Computed values

| Formula | Symmetry | Case | measured | Theory | Remark | Result |
|---|---|---|---|---|---|---|
| Ta$_{2}$NbSi$_{2}$ | P4/mbm | W substituting for Nb (WNb), 1 of 6 replaced | - | DFT (LDA) | - | density of states within about 0.4 eV of the Fermi level 0.569 states/eV per atom |
| RuRhTe$_{4}$(0 1 0) surface | P2$_{1}$/c | 12.8 Å thin film | - | DFT (PBEsol) | - | density of states within about 0.2 eV of the Fermi level 0.468 states/eV per atom |
| TiNiAl$_{2}$(11-20) surface | P3m1 | 7.0 Å thin film | - | vdW-DF-cx | - | density of states within about 0.2 eV of the Fermi level 0.801 states/eV per atom |
| laitakarite (Bi$_{4}$Se$_{3}$) | - | Si substituting for Bi (SiBi) (3-fold site), 1 of 16 replaced | - | hybrid DFT (HSE06) | - | computed gap between filled and empty levels 0.000 eV |
| Hf3Zr3Zn2O2 | Cm | - | - | DFT (r2SCAN) | - | energy of formation -1.3 eV per atom |
| β-cristobalite SiO2 | I-42d | - | SiO2 (amorphous, fused silica): band gap = 9.0 eV (298 K) | GW (G0W0 from r2SCAN) | - | computed widest gap near the Fermi level 9.038 eV; computed gap between filled and empty levels 9.038 eV |
| NiAuZn$_{3}$(0 1 0) surface | P2$_{1}$/m | 5.5 Å thin film | - | hybrid DFT (HSE06) | doubtful | density of states within about 0.2 eV of the Fermi level 0.266 states/eV per atom |
| ordered In$_{0.8}$Al$_{0.2}$P(1 0 0) surface | I-4m2 | 8.2 Å thin film | - | DFT (LDA) | - | electron affinity 4.1 eV |